Simulation summary

compound & symmetry & functional & reflectance (450 nm) [%] & reflectance (550 nm) [%] & reflectance (633 nm) [%] & reflectance (650 nm) [%] \\
\hline
monoclinic Zr2Se3 & C2/m, monoclinic & r²SCAN & 25 & 21 & 29 & 31 \\
rhombohedral CuAu2Zn4 & R-3m, rhombohedral & r²SCAN & 53 & 86 & 88 & 88 \\
tetragonal Th2Zn & I4/mcm, tetragonal & r²SCAN & 76 & 76 & 77 & 77 \\
orthorhombic V6CrGe & Amm2, orthorhombic & r²SCAN & 53 & 55 & 58 & 59 \\
rhombohedral La4Ga3 & R-3m, rhombohedral & r²SCAN & 60 & 56 & 57 & 58 \\
orthorhombic ScRuRhAl & Pmmm, orthorhombic & r²SCAN & 44 & 45 & 42 & 41 \\
orthorhombic CaMg2Rh & Pnma, orthorhombic & r²SCAN & 56 & 59 & 59 & 60 \\
tetragonal ScMgRh & I4mm, tetragonal & r²SCAN & 41 & 45 & 48 & 48 \\
orthorhombic Cu6AuGe2 & Immm, orthorhombic & r²SCAN & 57 & 61 & 64 & 66 \\
Hf4RhGa3 & Pmm2 & r²SCAN & 46 & 48 & 54 & 55 \\
HfPd4Pt3 & Immm & r²SCAN & 58 & 67 & 64 & 64 \\
orthorhombic Au2In2Sn & Cmcm, orthorhombic & r²SCAN & 75 & 73 & 71 & 70 \\
tetragonal ScHfAl & I4mm, tetragonal & r²SCAN & 48 & 51 & 60 & 59 \\
hexagonal YCrC2 & P63/mmc, hexagonal & r²SCAN & 42 & 43 & 44 & 45 \\
BaRh & Cmcm & r²SCAN & 50 & 49 & 48 & 48 \\
tetragonal Zr5SnGe2 & I4/mcm, tetragonal & r²SCAN & 43 & 46 & 48 & 49 \\
tetragonal Y2Pt9Sn & P4/mmm, tetragonal & r²SCAN & 63 & 56 & 57 & 57 \\
orthorhombic Sr2Au & Cmc21, orthorhombic & r²SCAN & 57 & 67 & 67 & 67 \\
orthorhombic CaLa2Ni & Cmcm, orthorhombic & r²SCAN & 51 & 57 & 56 & 56 \\
hexagonal Bi2Ta3S6 & P63/mcm, hexagonal & r²SCAN & 35 & 32 & 36 & 36 \\
cubic FeRhIrGa & F-43m, cubic & r²SCAN & 58 & 57 & 53 & 52 \\
orthorhombic W2RuIr5 & Amm2, orthorhombic & r²SCAN & 60 & 59 & 57 & 57 \\
Ni5Zn2As & I4/mmm & r²SCAN & 47 & 59 & 65 & 66 \\
Y2AuAl6Si4 & R-3m & r²SCAN & 48 & 48 & 51 & 50 \\